Compound	Symmetry	System	Theory	Remark	Lowest stable charge [e]
m-hafnium oxide	-	Ti_{Hf}–Y_{Hf} center	HSE06	shallow levels aren't counted	-3
wurtzite GaN	P63mc	Zn on Ga's site next to a vacancy of Ga	HSE06	Zn_Ga–v_Ga(-4) may not be converged; Zn_Ga–v_Ga can rearrange into a lower defect; shallow levels aren't counted	-4
alpha-quartz silica	P3221, No. 154	B_{Si}–Cu_{i} center	HSE06	the host may rearrange around B_Si–Cu_i(-2); shallow levels aren't counted	-2
sapphire (alumina)	-	C_{O}–C_{O} center	HSE06	C_O–C_O(-4) may not be converged; a level of C_O–C_O may be missing; shallow levels aren't counted	-4
wurtzite AlN	P63mc	Hf on Al's site next to Si on Al's site	HSE06	the host may rearrange around Hf_Al–Si_Al(-2); shallow levels aren't counted	-2
β-gallium oxide	-	Be_{Ga}–N_{O} center	HSE06	shallow levels aren't counted	-2
cubic cadmium telluride	-	P_{Te}–V_{Te} center	HSE06	the host may rearrange around P_Te–v_Te(-1); shallow levels aren't counted	-1
4H-silicon carbide	-	C_{Si}–V_{Si} center	HSE06	C_Si–v_Si can rearrange into a lower defect; shallow levels aren't counted	-3
cubic boron arsenide	F-43m, No. 216	C_{As}–V_{As} center	HSE06	C_As–v_As(-1) can rearrange into a lower defect; shallow levels aren't counted	-1
monoclinic IGZO	P2/m, No. 10	V_{Zn}–H_{i} center, alloy with ordered site occupancy	HSE06	shallow levels aren't counted	-1
c-indium oxide	-	C_{O}–Ti_{In} center	HSE06	shallow levels aren't counted	1
monoclinic HZO	Pc, No. 7	Sr_{Hf}–H_{i} center, alloy with ordered site occupancy	HSE06	shallow levels aren't counted	-3